First-principles data

| Formula | Symmetry | Case | Method | Remark | Result | measured |
|---|---|---|---|---|---|---|
| tetragonal Pd₂Au₂Al(001) surface | I4/mmm | 9.0 Å slab | r2SCAN | - | density of states N(E) averaged over approximately EF ± 0.2 eV 0.278 states/eV per atom | - |
| monoclinic Li₄Ca₃Si₂N₆ | C2/m | neutral silicon-on-lithium antisite defect (Si_Li), 30-atom cell, μi = μi(pure element) | MACE-MPA-0 (machine-learned potential) | - | defect formation enthalpy ΔHf 2.8 eV | - |
| hexagonal GdInO₃ | P6₃cm | substitutional nitrogen on the oxygen site (N_O) (site 4 of 4), site fraction 1/18 | PBEsol | - | unit cell dimension a 6.341 Å; lattice constant c 12.32 Å; mean dopant–neighbour distance over the 4 closest atoms 2.347 Å; change in cell volume per atom 0.610 % | - |
| tetragonal TiTe | P4/nmm | neutral nitrogen interstitial defect (Nᵢ), 32-atom supercell | HSEsol | - | density of states N(E) averaged over approximately EF ± 0.4 eV 0.449 states/eV per atom | - |
| trigonal Pt₂Ga₂Al(11-20) surface | P-3m1 | 12.7 Å slab | rev-vdW-DF2 | doubtful: it includes the strain energy of another functional's geometry | surface energy per unit area 1.3 J m-2 | - |
| tetragonal Mn₂FeCo(100) surface | I-4m2 | 3.5 Å slab | PBEsol | - | average nearest-neighbour interatomic distance 2.319 Å; film thickness (nucleus to nucleus) 2.714 Å; minimum distance between any two atoms 2.193 Å | - |
| trigonal Ni₂In₃ | P-3m1 | substitutional iron on the indium site (Fe_In) (11-fold site), site fraction 1/18 | r2SCAN | - | unit cell dimension a 4.370 Å; lattice constant c 5.252 Å; mean dopant–neighbour distance over the 11 closest atoms 2.796 Å; change in cell volume per atom -1.297 % | - |
| trigonal Ni₃CuAl₆ | P3m1 | - | r2SCAN+SOC | - | density of states N(E) averaged over approximately EF ± 0.4 eV 0.215 states/eV per atom | - |
| rhombohedral FrRb₂Ag₃Sb₂ | R-3m | neutral rubidium-on-silver antisite defect (Rb_Ag), 32-atom cell, μi = μi(pure element) | PBEsol | - | defect formation enthalpy ΔHf 0.8 eV | - |
| stannite Cu₂CdSnS₄ | - | substitutional arsenic on the tin site (As_Sn), site fraction 1/4 | HSE06 | doubtful: it includes the strain energy of another functional's geometry | substitution energy E_sub 2.1 eV | - |
| monoclinic MnAu₂Ag₆ | C2/m | - | SevenNet-l3i5 (machine-learned potential) | - | Hill-averaged shear modulus GH 19.97 GPa; Hill Young's modulus EH 56.25 GPa; polycrystalline Poisson's ratio ν (Hill average) 0.408; polycrystalline longitudinal sound velocity 3.366 km s⁻¹; polycrystalline shear wave velocity 1.325 km s⁻¹; Debye temperature ΘD from the average sound velocity 171.3 K | - |
| tetragonal BaPtGa₃ | I4mm | neutral vacancy on the gallium sublattice (V_Ga) (4-fold site), 25-atom cell, μi = μi(pure element) | PBEsol | - | defect formation enthalpy ΔHf 1.5 eV | - |
| alpha-NaVO₃(001) surface | - | 11.1 Å slab | HSE06 | - | ionization potential (IP) 8.1 eV | - |
| Co4ZnGa3 | R-3m | (10-10) surface, 3.5 Å film | PBEsol+DMFT | - | largest lasting magnetic moment of any d shell in the paramagnetic regime 1.228 μ_B; max. instantaneous d moment 1.700 μ_B; quasiparticle mass enhancement factor m*/mb 2.745 | - |
| kawazulite (Bi₂Te₂Se) | - | - | r2SCAN+D3(BJ) | - | unit cell dimension a 4.303 Å; lattice constant c 30.96 Å | a = 4.28, c = 29.86 Å (tetradymite type, hexagonal axes) |
| chalcopyrite CuGaS₂ | - | substitutional germanium on the sulfur site (Ge_S), site fraction 1/16 | DD-RSH-CAM | - | calculated max. energy gap near EF 0.764 eV; calculated energy gap between occupied and unoccupied states 0.000 eV | undoped CuGaS2 (I-42d): band gap 2.4 eV |
| FePt8 | I4/mmm | (100) surface, 8.3 Å film | HSE06 | doubtful: it includes the strain energy of another functional's geometry | surface energy per unit area 2.2 J m-2 | - |
| tetragonal Pt₃AuZn₄ | P4/mmm | substitutional nickel on the platinum site (Ni_Pt) (site 2 of 2), site fraction 1/12 | PBEsol | - | substitution energy E_sub 0.7 eV | - |
| rhombohedral ordered Ba₀.₅Sr₀.₅MnF₆ | R-3m | - | r2SCAN | doubtful | directionally averaged hole effective mass (harmonic mean) 4.714 m₀ | - |
| SrVZnF6 | P312 | (11-20) surface, 10.8 Å film | r2SCAN+rVV10 | - | net magnetic moment μ 0.3 Bohr magnetons per atom | - |
| monoclinic ordered PbS₀.₂₅Te₀.₇₅(100) surface | C2/m | 14.5 Å slab | r2SCAN | - | E_vac − E_CBM 4.1 eV | - |
| orthorhombic Au₃Cu₂In | Cmmm | - | MACE-MPA-0 (machine-learned potential) | - | volume per atom 17 Å³ per atom | - |
| BiSb₃SeTe₅ | - | neutral vacancy on the tellurium sublattice (V_Te) (site 2 of 5) in a sheet, 20-atom supercell | PBEsol | doubtful | E_vac − E_CBM 4.3 eV | - |
| orthorhombic InBPAs | Pmm2 | neutral vacancy on the indium sublattice (V_In), 32-atom supercell | r2SCAN | - | mean outward displacement of first-shell atoms from the defect site -0.228 Å; maximum host-atom displacement 0.472 Å | - |